DFT results

InGa2AlP4 (Pm) by DFT-PBE -> CBM effective mass 0.15 m0